First-principles data

rhombohedral polonium(10-10) surface, 12.4 Å thick film by SG4 -> γ_surf 0.33 J/m^2
rhombohedral Zr6InC(11-20) surface in R-3, 8.5 Å thick film by r²SCAN+SOC (remark: doubtful: it includes the strain energy of another functional's geometry) -> γ_surf 1.75 J/m^2
orthorhombic silver antimony disulfide(100) surface in Pnma, 12.4 Å thick film by optPBE-vdW (remark: doubtful: it includes the strain energy of another functional's geometry) -> γ_surf 0.43 J/m^2
orthorhombic HfIrGe(100) surface in Pnma, 12.9 Å thick film by r²SCAN+D3(BJ)+SOC (remark: doubtful: it includes the strain energy of another functional's geometry) -> γ_surf 2.37 J/m^2
Zr2TaRh in P4/mmm, (110) surface, 9.3 Å film by WC (remark: doubtful: it includes the strain energy of another functional's geometry) -> γ_surf 1.98 J/m^2
orthorhombic V2TiO5(001) surface in Cmcm, 4.9 Å thick film by DFT-HSE06 -> γ_surf 1.25 J/m^2
orthorhombic CdZnS2(110) surface in Pna21, 10.3 Å thick film by r²SCAN+SOC (remark: doubtful: it includes the strain energy of another functional's geometry) -> γ_surf 0.73 J/m^2
rhombohedral Sr2RhZn(11-20) surface in R3m, 6.5 Å thick film by DFT-r2SCAN -> γ_surf 0.72 J/m^2
monoclinic SrAu2Sn2(010) surface in P21/m, 4.6 Å thick film by MACE-MPA-0 (machine-learned potential) -> γ_surf 0.48 J/m^2
LaPt in Cmcm, (100) surface, 7.9 Å film by DFT-PBEsol -> γ_surf 1.19 J/m^2
PdAsS in P213, (001) surface, 5.9 Å film by DFT-PBEsol -> γ_surf 0.63 J/m^2
orthorhombic Mg2LaPt(010) surface in Cmcm, 15.5 Å thick film by rev-vdW-DF2 (remark: doubtful: it includes the strain energy of another functional's geometry) -> γ_surf 0.99 J/m^2
Cd2STe in Pmn21, (100) surface, 6.5 Å film by DFT-HSE06 -> γ_surf 0.30 J/m^2
hexagonal CrRu3(10-10) surface in P63/mmc, 11.5 Å thick film by rev-vdW-DF2 (remark: doubtful: it includes the strain energy of another functional's geometry) -> γ_surf 2.89 J/m^2
tetragonal La2ScTe2S2(100) surface in I4/mmm, 4.8 Å thick film by r²SCAN+D3(BJ)-ATM -> γ_surf 0.58 J/m^2
orthorhombic europium dihydride(001) surface in Pnma, 13.8 Å thick film by DFT-r2SCAN (remark: doubtful: it includes the strain energy of another functional's geometry) -> γ_surf 0.83 J/m^2
monoclinic Fe5Ni(010) surface in C2/m, 14.6 Å thick film by DFT-PBEsol (remark: not the ground state; doubtful) -> γ_surf 3.02 J/m^2
tetragonal Sr2TiO3F2(100) surface in P4/nmm, 9.4 Å thick film by DFT-HSE06 -> γ_surf 0.66 J/m^2
tetragonal YIn6(101) surface in P4/nbm, 7.7 Å thick film by HISS (remark: doubtful: it includes the strain energy of another functional's geometry) -> γ_surf 0.58 J/m^2
rhombohedral KLaSSe(11-20) surface in R3m, 4.3 Å thick film by DFT-HSE06 -> γ_surf 0.51 J/m^2
rhombohedral scandium sesquitelluride(11-20) surface in R-3, 3.5 Å thick film by MACE-MPA-0 (machine-learned potential) -> γ_surf 0.53 J/m^2
trigonal Zr3NbAl2C2(11-20) surface in P3m1, 6.5 Å thick film by PET-OMAD-S (machine-learned potential) -> γ_surf 2.14 J/m^2
tetragonal SrAg2Bi2(100) surface in P4/nmm, 9.5 Å thick film by SG4 (remark: doubtful: it includes the strain energy of another functional's geometry) -> γ_surf 0.61 J/m^2
tetragonal Hf2FeIn(110) surface in P4/mmm, 6.4 Å thick film by DFT-HSE06 (remark: doubtful: it includes the strain energy of another functional's geometry) -> γ_surf 1.70 J/m^2
tetragonal TiTa2Si2(100) surface in P4/mbm, 6.6 Å thick film by PET-OMat-S (machine-learned potential) -> γ_surf 2.61 J/m^2
tetragonal Pd8In(110) surface in I4/mmm, 11.8 Å thick film by DFT-HSE06 (remark: doubtful: it includes the strain energy of another functional's geometry) -> γ_surf 1.43 J/m^2
Ba3Mg2 in P4/mmm, (101) surface, 12.6 Å film by DFT-r2SCAN -> γ_surf 0.48 J/m^2
orthorhombic Pd3Se2(100) surface in Cmcm, 3.6 Å thick film by DFT-HSE06 (remark: doubtful: it includes the strain energy of another functional's geometry) -> γ_surf 0.12 J/m^2
monoclinic Sc3GaN4(010) surface in C2/m, 4.7 Å thick film by r²SCAN+rVV10+SOC (remark: doubtful: it includes the strain energy of another functional's geometry) -> γ_surf 3.14 J/m^2
orthorhombic Pt5Zn2Al(100) surface in Pbam, 5.4 Å thick film by DFT-r2SCAN -> γ_surf 1.91 J/m^2
tetragonal Rh3CoGa4(110) surface in P4/mmm, 4.2 Å thick film by PET-OMat-S (machine-learned potential) -> γ_surf 1.33 J/m^2
tetragonal Nb5Mo3(110) surface in P4/mmm, 6.8 Å thick film by DFT-HSE06 (remark: doubtful: it includes the strain energy of another functional's geometry) -> γ_surf 2.76 J/m^2